compound & space group & case & theory & remark & result \\
\hline
Nb3Ir & Pm-3n & Sb substituting for Nb, 1 in 24 & r²SCAN+SOC & - & density of states within about 0.4 eV of the Fermi energy 0.664 states/eV per atom \\
SnGe3Se3Te & R3m & Cu substituting for Sn, 1 in 4 & optB88-vdW & doubtful: it includes the strain energy of another functional's geometry & energy of substitution 0.9 eV \\
TiNbSi4 & C2/m, no. 12 & neutral V_Ti, 36-atom cell, from the pure elements & DFT (PBEsol) & - & defect formation enthalpy ΔHf 2.2 eV \\
La2GaAl5 & Amm2 & Pb substituting for Ga, 1 in 4 & r2SCAN meta-GGA & - & density of states within about 0.4 eV of the Fermi energy 0.296 states/eV per atom \\
Mg2Ir3Sb & P-3m1, no. 164 & - & HISS & - & density of states within about 0.2 eV of the Fermi energy 0.221 states/eV per atom \\
Mg2Hg2PbGe3As8 & C2, no. 5 & - & MS2 & doubtful: it includes the strain energy of another functional's geometry & heat of formation -0.1 eV atom⁻¹ \\
Sc5SiS5 & C2/m, no. 12 & neutral V_Sc (site 3 of 3), 44-atom cell & vdW-DF3-opt1 & - & density of states within about 0.4 eV of the Fermi energy 0.176 states/eV per atom \\
YLuBiSbO8 & C2, no. 5 & - & r2SCAN meta-GGA & - & mh* (harmonic average over directions) 3.661 m_0; arithmetic mean of the Voigt and Reuss shear moduli 69.49 GPa; Young's modulus E in the Hill approximation 181.0 GPa; mixing enthalpy with respect to C2 YLuBi2O8 and C2 YLuSb2O8 7.056 meV atom⁻¹; Voigt-Reuss-Hill Poisson ratio ν_VRH 0.302; longitudinal wave speed cL in a polycrystal 5.554 km s⁻¹ \\